First-principles data

compound, space group, system, method, remark, surface formation energy [J m-2]
beta-TeO2, Pbca, (100) surface, r2SCAN, -, 0.10
ScTi4Co3Pd12, R3m, (10-11) surface, PBEsol, -, 2.13
LiAgF4 (21-1), C2/c, -, r2SCAN, -, 0.35
Cr2Ru3Al (10-10), P-3m1, -, PBEsol, -, 2.89
Si2B11P, Cm, (111) surface, r2SCAN, may be polar, 2.67
Ag2ScInTe4 (101), I-4, -, r2SCAN, -, 0.27
MnCr2VTe6 (0001), P-31m, -, r2SCAN, -, 0.46
NaBaP (10-11), P6_3/mmc, -, r2SCAN, may be polar, 0.66
La2Th3 (0001), R-3m, -, r2SCAN+rVV10, -, 0.79
CaAuAs (10-11), P6_3/mmc, -, r2SCAN+rVV10, -, 0.88
BiCd2Cl7 (100), P2_1, -, r2SCAN+rVV10, -, 0.19
BaSr3Ti2Tc2O12 (111), P4/mmm, -, r2SCAN, -, 1.57
Ni3Pd11Sb2 (101), Pmmn, -, r2SCAN, -, 1.54
NbV4CrAu2 (212), P-4m2, -, r2SCAN, -, 2.32
Ti4CrMnInAl, R3m, (10-14) surface, r2SCAN, -, 1.89
ScAsS, Pnma, (210) surface, r2SCAN, -, 0.58